Calculated properties

Crystal & Space group & Theory & Surface energy σ [J m⁻²] \\
\hline
AgScS$_2$ (01-11) surface & P3m1 & r2SCAN meta-GGA & 0.5 \\